Calculated properties

Task: estimate the DD-PBE0 on HSE06 geometries result for a Mo interstitial (Mo_i) in 4H-silicon carbide in P63mc (4H polytype, charge +1, spin 1/2, about C3v symmetry, nucleus: Si with 4 C at 1.83 to 1.88 Å, 3.99 Å from the atom with the most spin, mean of 3 alike) (remark: the isotropic part lacks core polarization).
Answer: isotropic ²⁹Si hyperfine coupling a 3.29 MHz and axial ²⁹Si hyperfine coupling b (A∥ = a + 2b) -0.28 MHz